First-principles data

Compound; Symmetry; System; Functional; Remark; Result
wurtzite aluminium arsenide; -; arsenic self-interstitial, growth conditions most conducive to defect formation; r2SCAN with HSE06 band edges; further charges may be stable; E_f(q = -3, E_F = E_VBM) 9.63 eV
ordered AgInSe0.5S1.5; C2, No. 5; antisite silver on the indium sublattice; DFT-HSE06; -; "(-2/-1) defect level above the top of the valence band 0.90 eV; (-2/-1) defect level below the bottom of the conduction band 0.44 eV"
corundum (aluminium oxide); -; complex formed by aluminum-site zinc and aluminum-site germanium; PBE0; "some electrons of Ge_Al–Zn_Al(-4) may be the host's own; Ge_Al–Zn_Al(-4) may not be converged"; metastable (-4/-3) defect level above the top of the valence band 8.44 eV
ZnBe3O4; I-42m, No. 121; (103) slab, terminated by a half-occupied layer of Zn, with O beneath, from the bulk band edges; DFT-r2SCAN; -; VBM depth below vacuum 6.5 eV
h-BN; P63/mmc; interstitial H next to interstitial H; DFT-HSE06; shallow levels aren't counted; most negative stable charge state -2 e
barium hexafluoroantimonate (BaSb2F12); P-1, No. 2; (1-11) slab, F-terminated, with F and F beneath, from the bulk band edges; r2SCAN+rVV10; -; VBM depth below vacuum 10.6 eV
LuGG (Lu3Ga5O12); Ia-3d, No. 230; gallium-site magnesium, Wyckoff position 16a at (0, 0, 0), chemical potentials most favourable to the defect; r2SCAN with HSE06 band edges; further charges may be stable; "E_f(q = +1, E_F = E_VBM) 2.57 eV; E_f(q = 0, E_F = E_VBM) 1.76 eV; E_f(q = -1, E_F = E_VBM) 2.79 eV"
Mg3ZnS4; P-43m; Zn on S's site, in the growth that favours it most; r2SCAN with HSE06 band edges; further charges may be stable; formation energy for E_F in the middle of the band gap 2.90 eV
Sr4AgZn3; Pmm2, No. 25; (001) slab, Sr-terminated, with Zn, Zn, Sr, Sr and Zn beneath and, on the other side, Sr-terminated, with Ag beneath; DFT-r2SCAN; -; "mean specific surface energy 0.38 J/m²; average tensile surface stress (τ_11 + τ_22)/2 0.6 N/m"
LaY3O6; C2, No. 5; yttrium-site zirconium, Wyckoff 4c, x = 0.03, y = 0.28, z = 0.78, in the chemical potential limit that most favors the defect; r2SCAN with HSE06 band edges; -; formation energy for E_F in the middle of the band gap -1.34 eV
KMgP3O9; P-6c2, No. 188; antisite potassium on the magnesium sublattice; r2SCAN with HSE06 band edges; further charges may be stable; "number of unpaired spins in charge state 0 1; number of unpaired spins in charge state -1 0.00"
Mg3Te2Se; Cc, No. 9; antisite selenium on the tellurium sublattice, crystallographic site 4a located at 0.39, 0.25, 0.64; r2SCAN+rVV10 with HSE06 band edges; -; "(0/+1) defect level above the top of the valence band 0.13 eV; (0/+1) defect level below the bottom of the conduction band 3.07 eV"